Calculations on a short-circuited Ru(0001)/Hf0.5Zr0.5O2(111)/Ru(0001) capacitor with a polar Pca2_1 film (6 cation planes thick, ordered alloy, hcp Ru strained to fit the film, abrupt single-domain model, polarization counted from cubic fluorite, with Y in place of all the outermost cations and 1/2 O removed for each outermost cation at its top interface, polarized away from the top interface, at the interface that the polarization points away from) with r2SCAN+rVV10 (remark: not checked against measurements; the film reconstructed here) yield an areal density of O(film)–Ru(electrode) contacts of 13.3 per nm², a min. contact length (film O to electrode Ru) of 2.12 Å, an average O–Ru contact length (O in the film, Ru in the electrode) of 2.22 Å, an areal density of Y(film)–Ru(electrode) contacts of 35.3 per nm², a min. contact length (film Y to electrode Ru) of 3.02 Å and an average Y–Ru contact length (Y in the film, Ru in the electrode) of 3.52 Å.